First-principles data

compound  space group  case  functional  remark  result
interstitial hydrogen in amorphous indium zinc oxide (In:Zn = 1:3)  -  realization no. 3 of the 153-atom cell  r2SCAN + transition-state theory  a learned potential made the glass; the activation energy is too high, to judge by measurements  log10 of the defect's diffusivity in cm²/s (charge +1, at 100 °C) -20.3; log10 of the defect's diffusivity in cm²/s (charge +1, at 200 °C) -16.2; log10 of the defect's diffusivity in cm²/s (charge +1, at 300 °C) -13.5; log10 of the defect's diffusivity in cm²/s (charge +1, at 400 °C) -11.6
monoclinic HfO2  -  Os(Hf), ground-state structure at each charge state q  HSE06  not checked against measurements  relaxation volume (charge -1, Fermi level at the valence band top) 0.5 Å³; relaxation volume (charge -1, Fermi level at the conduction band bottom) 0.5 Å³
asymmetric 48.2° grain boundary (5 -7 1)/(-1 -1 1) (Σ15) in fcc Al  -  -  LAK + Landauer transport  the same calculation in r2SCAN missed its lab check  specific resistance 0.364 fΩ m²; mean electron reflection probability (incident from the (5 -7 1) grain) 32.5 %; mean electron reflection probability (incident from the (-1 -1 1) grain) 33.7 %; Landauer conductance per area 0.9085 ×10¹⁵ S/m²
bare TiN(100) surface  -  reaction ZrCl4 → ZrCl3* + Cl* (dissociative adsorption), 1.16 nm² surface cell  transition-state theory on rev-vdW-DF2//r2SCAN+rVV10  r2SCAN+rVV10 missed its lab check on barriers  log10 of the rate constant of crossing the barrier in s⁻¹ (from the adsorbed state, 100 °C) -5.8; log10 of the rate constant of crossing the barrier in s⁻¹ (from the adsorbed state, 200 °C) -1.8; log10 of the rate constant of crossing the barrier in s⁻¹ (from the adsorbed state, 300 °C) 0.9; log10 of the rate constant of crossing the barrier in s⁻¹ (from the adsorbed state, 400 °C) 2.7
hafnon (HfSiO4)  -  V(O)-V(Hf), charge -3, spin 1/2, about Cs symmetry, nucleus: O with 1 Si at 1.58 Å and 1 Hf at 1.97 Å, 3.5 Å from the atom with the most spin, mean of 2 alike  HSE06  -  principal ¹⁷O hyperfine value (smallest in size) -2.13 MHz; principal ¹⁷O hyperfine value (middle in size) -2.19 MHz; principal ¹⁷O hyperfine value (largest in size) -6.11 MHz; core-polarization part of the isotropic ¹⁷O hyperfine coupling 0.85 MHz
the reaction MoO(C2H4)Cl3* → MoOCl3* + C2H4* on Mo(110)  -  -  optB88-vdW//rev-vdW-DF2  the same calculation in rev-vdW-DF2 missed its lab check; only an estimate, as no saddle converged  activation barrier from the adsorbed reactant 1.13 eV
an isolated pair of neutral Ne and Al atoms  -  lowest electronic state found, positive if the Al end is positive  scalar-relativistic r2SCAN  -  dipole moment (0.9 Å apart) -3.02 D; dipole moment (1 Å apart) -3.22 D; dipole moment (1.1 Å apart) -3.34 D; dipole moment (1.2 Å apart) -3.38 D; dipole moment (1.3 Å apart) -3.35 D; dipole moment (1.4 Å apart) -3.26 D
amorphous In2O3 (a-In2O3)  -  In atom (bonded to 5 O at 2.03 to 2.20 Å), sample 4, generated by quenching, no defect introduced  LAK on r2SCAN geometries  such values missed their lab check, which had only other elements; a learned potential made the glass  quadrupole coupling C_Q of ¹¹⁵In 152 MHz
isolated neutral Se–Ru atom pair  -  lowest state found, impact parameter b = 0, vs. E_cm  scalar-relativistic Hartree-Fock  not checked against measurements  distance of closest approach (at 1000 eV) 0.633 Å; distance of closest approach (at 3000 eV) 0.4577 Å
isolated slab with 8 metal-atom layers built from bulk ferroelectric Pca21 ZrO2 in the (011) orientation  -  polar c axis, -1.5% in-plane biaxial strain, unpassivated, face labels refer to the polarization before relaxation  r2SCAN+rVV10  not checked against measurements  in-plane stress along the cell's 5.19 Å edge (of the equally strained bulk crystal, positive if tensile) -6.21 GPa; in-plane stress perpendicular to the cell's 5.19 Å edge (of the equally strained bulk crystal, positive if tensile) -5.15 GPa; in-plane shear stress magnitude along the cell's 5.19 Å edge (of the equally strained bulk crystal) 0.01 GPa
amorphous In-Zn oxide (In:Zn = 1:1)  -  O atom (bonded to 1 In and 2 Zn; 3.14 Å from the defect) at an O vacancy (charge 0; the missing O was bonded to 1 In and 3 Zn; nearest metals In at 1.7 Å, Zn at 1.7 Å, Zn at 1.7 Å, Zn at 2.6 Å and Zn at 3.3 Å)  r²SCAN  not checked against measurements; a learned potential made the glass; with the core hole its sign may differ  initial-state O 1s binding-energy shift (relative to its element's mean in the defect-free film) -0.28 eV; initial-state O 1s binding-energy shift (relative to the same atom without the defect) -0.11 eV
gaseous NiCl  -  name: nickel monochloride  binary-encounter-Bethe (BEB) theory on Hartree-Fock orbitals with an ωB97M-V threshold  not checked against measurements; its ionization threshold is unsure; Hartree-Fock's electronic state may differ from DFT's; an electronic state is unsure  total electron-impact ionization cross section at 10 eV 0.188 Å²; total electron-impact ionization cross section at 12 eV 0.775 Å²; total electron-impact ionization cross section at 15 eV 1.89 Å²; total electron-impact ionization cross section at 20 eV 3.50 Å²; total electron-impact ionization cross section at 30 eV 5.46 Å²; total electron-impact ionization cross section at 50 eV 7.06 Å²
ordered Hf0.5Zr0.5O2  #7  Ti(Hf), polar orthorhombic phase, Hf and Zr in alternate (001) planes, charge +2, spin 1, about C1 symmetry, nucleus: O with 1 Ti at 2.08 Å, 1 Hf at 2.14 Å, 1 O at 2.24 Å and 1 Zr at 2.34 Å, 2.59 Å from the atom with the most spin  HSE06  a lower, rearranged state exists  net p spin on the atom (in its PAW sphere) 0.462 electrons
single adatom of Mo on W(110) with one quarter of its top-layer sites taken by Si  -  -  r2SCAN+rVV10  the added element's arrangement is assumed  distance to the nearest Si atom (at its lowest site) 2.39 Å; height above the clean surface's outermost atom (at its lowest site) 1.44 Å; Bader charge (at its lowest site) -0.17 e; magnitude of its Hirshfeld spin moment (at its lowest site) 0.00 μB
alpha-quartz SiO2  -  As(i), chemical potentials referenced to the elemental phases  HSE06  a lower state may be missing; not checked against measurements  formation energy with Fermi level at valence band top (charge -1) 10.91 eV; formation energy with Fermi level at valence band top (charge -2) 17.80 eV; formation energy with Fermi level at valence band top (charge -3) 24.97 eV
gas-phase dissociative ionization e⁻ + Ru(allyl)(CO)2 → Ru(CO)2⁺ + allyl + 2 e⁻  -  -  B2GP-PLYP-D3(BJ)//ωB97X-D3(BJ)  not checked against measurements  thermochemical threshold energy at 0 K 10.91 eV